Simulation summary

Crystal; Symmetry; System; Functional; Remark; Result; measured
hexagonal Hf6PtSe2(10-10) surface; P-62m; 6.4 Å film; HSE06; doubtful: it includes the strain energy of another functional's geometry; E_surf 1.28 J m⁻²; -
monoclinic HgMg2S2Se; Cm; -; r²SCAN; -; Debye temperature from elastic constants 228.4 K; -
lithium niobate-type MgTiO3(11-20) surface; -; 7.6 Å film; HSE06; -; calculated minimum direct band gap 4.835 eV; bulk MgTiO3 (R-3): band gap 3.7 eV (298 K)
rhombohedral Ni3Sn2(10-11) surface; R-3m; 17.6 Å film; r²SCAN; -; work function Φ 4.54 eV; -
A15 Nb3Si; -; cobalt-on-niobium substitution, 1 in 24; PBEsol; -; substitution energy -0.05 eV; -
Ag2ZnGeSe4; I-4; Cl substituting for Se, 1 in 16; r²SCAN; -; substitution energy 0.06 eV; -
wurtzite MgS; P63mc; (11-20) surface, 18.1 Å film; r2SCAN+D4; -; electron affinity χ 2.66 eV; -
Rb2AsOF5; I4mm; neutral O vacancy, 36-atom cell; HSEsol; -; "calculated maximum gap around the Fermi energy 5.050 eV; calculated ε(lowest unoccupied) − ε(highest occupied) 5.050 eV"; -
tetragonal Pt6AuGa; P4/mmm; mercury-on-gold substitution, 1 in 4; r²SCAN; -; "a 3.947 angstrom; cell parameter along the c axis 7.930 angstrom; ⟨dNN⟩ (dopant site, 12-fold coordination) 2.850 angstrom; volumetric strain based on volume per atom 0.497 %"; -
XA-type Mn2FeAl(110) surface; -; 8.0 Å film; PBEsol; doubtful; work function Φ 4.97 eV; -
monoclinic Pd8AgZn2; C2/m; neutral silver-on-palladium antisite (site 1 of 4), 33-atom cell; SOGGA; -; DOS within ~0.4 eV of EF 0.777 states/eV per atom; -
monoclinic W3SiGe5; C2; -; PET-OMAD-S (machine-learned potential); -; volume per atom 14.6 Å³/atom; -
tetragonal ZrAuCu(100) surface; I4mm; 8.5 Å film; mBEEF; -; DOS within ~0.2 eV of EF 0.611 states/eV per atom; -
CrSeI; P21/m; sheet, 1 layer; r2SCAN+rVV10; -; cleavage energy 0.24 J m⁻²; -
monoclinic HfCrS2Te2; P2/m; isolated sheet, 2 layers; HSE06; -; magnetic moment per atom 0.43 Bohr magnetons per atom; -
tetragonal Au5Ag4(100) surface; I4/mmm; 13.0 Å film; r2SCAN+D4; -; work function Φ 4.65 eV; -
monoclinic Y3Sc5C2N2S4; Cm; -; r²SCAN; -; "ρ 4.314 g/cm3; average nearest-neighbor distance ⟨dNN⟩ 2.429 angstrom; a 12.23 angstrom; unit-cell parameter b 7.004 angstrom; cell parameter along the c axis 7.268 angstrom; angle between the a and c axes of the conventional cell 123.8 deg"; -
rhombohedral Cd2HfSnO6; R3; bismuth-on-tin substitution, 1 in 4; r²SCAN; doubtful; total spin moment per cell 0.926 μ_B; -
monoclinic Mg2ZrIr3; P2/m; titanium-on-zirconium substitution, 1 in 8; PBEsol; -; DOS within ~0.4 eV of EF 0.317 states/eV per atom; -
Mn2AlSi; -; (100)-oriented film, about 8 Å thick (on the ordered crystal's own axes), with Ga for the outermost Al; PBEsol; -; "DOS within ~0.2 eV of EF 0.691 states/eV per atom; spin polarization ratio near the Fermi energy -3.23 %; largest on-site spin moment 2.855 μ_B"; -
trigonal Rh2Au3Zn4; P-3m1; -; LDA; -; DOS within ~0.4 eV of EF 0.268 states/eV per atom; -
orthorhombic Sr3Bi2O(110) surface; Cmcm; 11.3 Å film; PBEsol; -; calculated band gap 0.00 eV; -
orthorhombic ordered RbCl0.2I0.8(010) surface; Immm; 10.8 Å film; HSE06; -; ionization potential 6.13 eV; -
cubic Ba2TiPbO6; Fm-3m; fluorine-on-oxygen substitution, 1 in 18; PBEsol; -; "calculated maximum gap around the Fermi energy 0.874 eV; calculated ε(lowest unoccupied) − ε(highest occupied) 0.000 eV"; -
rhombohedral CdAt2; R-3m; isolated sheet, 1 layer; r2SCAN+rVV10; -; calculated band gap 2.34 eV; -
orthorhombic ordered Sc1.5In0.5TiZnN; Fmmm; -; LDA; doubtful: it includes the strain energy of another functional's geometry; E_f -0.93 eV/atom; -
W2RuB2; P4/mbm; neutral Ru-on-W antisite, 30-atom cell; OFR2; -; DOS within ~0.4 eV of EF 0.522 states/eV per atom; -
Sc3CoAl3Sn2; P31m; In substituting for Al, 1 in 9; r²SCAN; -; DOS within ~0.4 eV of EF 0.421 states/eV per atom; -
Pb5Se2Te3; Fmmm; In substituting for Pb (next to 5 Se and 1 Te), 1 in 15; PBEsol; -; substitution energy 0.51 eV; -
tetragonal Ni8Sb(101) surface; I4/mmm; 12.9 Å film; HSE12s; -; "DOS within ~0.2 eV of EF 0.219 states/eV per atom; spin polarization ratio near the Fermi energy -5.20 %; largest on-site spin moment 0.979 μ_B"; -
trigonal Ga9NAs8; P31m; neutral native arsenic interstitial, 36-atom cell, from the pure elements; LDA; doubtful: it includes the strain energy of another functional's geometry; defect formation enthalpy ΔHf 2.14 eV; -
monoclinic ordered In0.5Al0.5As0.625Sb0.375; Cm; silicon-on-aluminum substitution (site 1 of 4), 12.5% Si; r²SCAN; -; "a 28.02 angstrom; unit-cell parameter b 4.320 angstrom; cell parameter along the c axis 7.412 angstrom; ⟨dNN⟩ (dopant site, 4-fold coordination) 2.504 angstrom; volumetric strain based on volume per atom 0.102 %"; -